hydroxylated wurtzite ZnO(0001), with 5.6 bridging OH per nm², O atom (in ClMoO2; bonded to Mo) of the adsorbed product of the step O-H* + MoO2Cl2 → O-MoO2Cl* + HCl, coverage 0.92 per nm² | r2SCAN ΔSCF on r2SCAN+rVV10 geometries (remark: its lab check passed, but had no case like this; the slab has an unscreened polarization field; the product may have lower forms; less sure, as electrons probably drifted into a level that the hole pulls down) | final-state term of ΔE_B(O 1s) relative to the substrate peak: 0.04 eV